| Formula | Space group | Method | Energy of mixing from AlP and GaP in the F-43m structure [meV/atom] |
|---|---|---|---|
| cubic Ga3AlP4 | P-43m | MS2 | 0.525 |